Computed values

Within r2SCAN+rVV10, perovskite BaTiO3 with 1 Ba substituting for Ti and 1 O vacancy per 8 formula units (minimum-energy configuration among those sampled, fully optimized, Cm symmetry, a ≤ b ≤ c in pseudocubic notation) (remark: not checked against measurements; an anion lies between two sites, so this means little; includes local shifts around the defects) is found to have a mean polar displacement of Ti along a of 0.023 Å, a mean polar displacement of Ti along b of 0.065 Å and a mean polar displacement of Ti along c of 0.307 Å. An O atom (bonded to 2 Ga and 1 Zn; 3.35 Å from the defect) at an O vacancy holding two H (charge +2; as one H on metal and a hydroxyl; the missing O was bonded to 2 In, 1 Ga and 1 Zn; nearest metals Ga at 1.9 Å, Zn at 2.4 Å, In at 2.7 Å, In at 3.0 Å and In at 3.7 Å) in amorphous 3:2:1 indium-gallium-zinc oxide was studied in r2SCAN (remark: such values missed their lab check; a learned potential made the glass), where its quadrupole coupling C_Q of ¹⁷O equals 3.10 MHz and its field-gradient asymmetry η equals 0.31. Within LAK, hexagonal LaPdCd intermetallic in P-62m (crystal structure from r2SCAN) is found to have a mean Fermi velocity of 4.05 ×10⁵ m/s. Within RPBE//r2SCAN+rVV10, an inhibitor layer of acetylacetone (enol) (bound by Hacac + OH* → C5H7O2* + H2O) on disordered RuO2 layer on Ru(0001), with 3.8 OH per nm² (a model of ruthenium's native oxide) (1.57 nm² cell) (remark: r2SCAN+rVV10 missed its lab check on layers' densities and losses; its electronic state is in doubt; one patch of a glass that a learned potential made; sensitive to the site) is found to have a reaction energy per added molecule (from 0 to 0.6 per nm²) of -0.13 eV, a reaction energy per added molecule (from 0.6 to 1.3 per nm²) of 0.72 eV, a reaction energy per added molecule (from 1.3 to 1.9 per nm²) of 0.65 eV, a reaction energy per added molecule (from 1.9 to 2.5 per nm²) of 0.93 eV and a reaction energy per added molecule (from 2.5 to 3.2 per nm²) of 2.50 eV. Within rev-vdW-DF2, MoH2Cp2 adsorbed on Si-terminated hexagonal MoSi2(10-11) is found to have a shortest bond from adsorbate H to surface Si of 1.74 Å, a longest Mo-C bond length within the adsorbate of 2.35 Å, a longest C-C bond length within the adsorbate of 1.44 Å and a longest Mo-H bond length within the adsorbate of 1.83 Å. Within rev-vdW-DF2//r2SCAN+rVV10, Si2Cl6 on the siloxane-terminated α-quartz SiO2(0001) surface (adsorbed as the whole molecule, 0.70 per square nanometre) (remark: not checked against measurements) is found to have an adsorption energy (negative if bound) of -0.38 eV. Within ωB97M-V//ωB97X-D3(BJ), the gas-phase dissociation GaMe3(PMe3)⁺ → GaMe3 + PMe3⁺ (remark: not checked against measurements) is found to have a dissociation energy at 0 K of 1.01 eV. Within r2SCAN+rVV10, the reaction CF3COOH → C2O2F3* + H* on amorphous Al2O3 with 7.2 OH per nm² (1.11 nm² cell) (remark: not checked against measurements; one patch of a glass that a learned potential made; the slab has a lower form) is found to have a reaction energy (from the separated reactants to the adsorbed products, with the surface annealed) of -1.81 eV.